Crystal & Symmetry & Case & Functional & Remark & Result \\
\hline
FeRu & R$\bar{3}$m & - & AM05 & not the ground state & electronic DOS in a window of about ±0.2 eV centered on the Fermi energy 1.360 states/eV per atom; avg. Fermi velocity v$_F$ 3.758 10⁵ m/s; near-E$_F$ spin polarization -3.83 %; maximum local spin moment 1.514 Bohr magnetons; energy difference ΔE with respect to the P4/nmm phase 58.73 meV/atom \\
Heusler MnRu$_2$Si & - & - & DFT (PBE) & - & electronic DOS in a window of about ±0.2 eV centered on the Fermi energy 0.577 states/eV per atom; avg. Fermi velocity v$_F$ 2.958 10⁵ m/s; near-E$_F$ spin polarization 95.66 %; maximum local spin moment 2.795 Bohr magnetons \\
Co$_2$AgCu & P2/m & under biaxial strain of +1.5% in the (001) plane & DFT (PBEsol) & - & electronic DOS in a window of about ±0.2 eV centered on the Fermi energy 1.087 states/eV per atom; avg. Fermi velocity v$_F$ 2.872 10⁵ m/s; near-E$_F$ spin polarization -70.74 %; maximum local spin moment 1.692 Bohr magnetons; strain energy 6.125 meV/atom; average in-plane stress (σ$_{xx}$ + σ$_{yy}$)/2 (tensile > 0) 5.240 GPa \\
HfTiN$_2$ & Pmmn & under biaxial strain of +3% in the (001) plane, other dimensions fixed & DFT (PBEsol) & - & electronic DOS in a window of about ±0.2 eV centered on the Fermi energy 0.394 states/eV per atom; strain energy 36.57 meV/atom; average in-plane stress (σ$_{xx}$ + σ$_{yy}$)/2 (tensile > 0) 17.77 GPa \\